| formula | symmetry | case | method | net magnetic moment μ [μ_B/atom] | observed |
|---|---|---|---|---|---|
| (10-10) MnY6As2 surface | P-62m, no. 189 | 20.2 Å thick film | DFT-HSE06 | 0.11 | - |
| RhCoMgCa2 | C2/c, no. 15 | - | DFT-PBEsol | 0.22 | - |
| (100) Ce2LiO3H surface | Immm, no. 71 | 3.4 Å thick film | PBEsol+SOC | 0.28 | - |
| MgCd2CuO4 | Cmmm | - | DFT-PBEsol | 0.12 | - |
| Co2Se3 | R-3c | (0001) surface, 5.2 Å film | DFT-HSE06 | 0.40 | - |
| (100) Ni2Co2Ru surface | C2/m, no. 12 | 10.8 Å thick film | DFT-r2SCAN | 1.19 | - |
| BiMnSe2Br | - | (001) film, thickness of about 13 Å, with substitution of the outermost Bi by In | DFT-HSE06 | 0.80 | - |
| NiSrBaF6 | P3m1, no. 156 | - | DFT-HSE06 | 0.22 | - |
| InTi3 | Fm-3m, no. 225 | - | DFT-r2SCAN | 0.63 | - |
| dhcp FeH | P6_3/mmc, no. 194 | - | DFT-PBEsol | 0.93 | FeH (ε' (double hcp), P63/mmc): saturation moment per atom 1.1 μB (0 K, approximate, x about 1) |
| Sc2Mn2Fe3CoC2 | Fmmm | - | DFT-HSE06 | 1.44 | - |
| (110) Co4Fe5 surface | I4/mmm, no. 139 | 17.8 Å thick film | DFT-PBEsol | 2.23 | - |
| (100) Pt8Fe2Mn surface | C2/m, no. 12 | 13.3 Å thick film | DFT (LDA) | 1.10 | - |
| SnAgDy | P6_3mc, no. 186 | - | BEEF-vdW | 1.58 | - |
| VTiSi4 | F222 | (110) surface, 6.0 Å film | DFT-PBEsol | 0.19 | - |
| Co2Zr2TiHfSi4 | C222, no. 21 | - | PBEsol+SOC | 0.20 | - |